First-principles data

compound  symmetry  method  result
Li2Si2O5  #37  r²SCAN  main component V_zz of the EFG tensor at Li 0.105 ×10²¹ V/m²; EFG asymmetry (Li) 0.27; Li quadrupolar coupling constant C_Q (absolute value) 0.101 MHz; highest zero-field quadrupole resonance frequency of the Li nuclei 0.051 MHz; main component V_zz of the EFG tensor at Si -3.69 ×10²¹ V/m²; EFG asymmetry (Si) 0.26
RaCs2P2O6  #166  r²SCAN  main component V_zz of the EFG tensor at P -0.65 ×10²¹ V/m²; EFG asymmetry (P) 0.00; main component V_zz of the EFG tensor at O 7.20 ×10²¹ V/m²; EFG asymmetry (O) 0.25; O quadrupolar coupling constant C_Q (absolute value) 4.46 MHz; highest zero-field quadrupole resonance frequency of the O nuclei 1.32 MHz
RuCaN3  #10  r²SCAN  main component V_zz of the EFG tensor at Ca 1.06 ×10²¹ V/m²; EFG asymmetry (Ca) 0.22; Ca quadrupolar coupling constant C_Q (absolute value) 1.05 MHz; highest zero-field quadrupole resonance frequency of the Ca nuclei 0.223 MHz; main component V_zz of the EFG tensor at Ru -9.57 ×10²¹ V/m²; EFG asymmetry (Ru) 0.32
Al3Au2NiZrSc2  #38  r²SCAN  main component V_zz of the EFG tensor at Sc -1.70 ×10²¹ V/m²; EFG asymmetry (Sc) 0.62; Sc quadrupolar coupling constant C_Q (absolute value) 9.04 MHz; highest zero-field quadrupole resonance frequency of the Sc nuclei 1.86 MHz; main component V_zz of the EFG tensor at Zr 2.46 ×10²¹ V/m²; EFG asymmetry (Zr) 0.98